At the AM05 level, Ag2In2GaSn3 (space group C222) (remark: doubtful: it includes the strain energy of another functional's geometry) shows an enthalpy of formation of 0.1 eV per atom. At the B3LYP level, GaAl4Sb5 (space group I-4) shows a calculated largest Eg near the Fermi energy of 2.111 eV and a calculated energy gap between occupied and unoccupied states of 2.111 eV. Experimentally, Al0.8Ga0.2Sb (alloy, F-43m) has a band gap of 1.49 eV (300 K, cast ingot, p-type 8.6e17 to 2.8e18 cm-3, optical).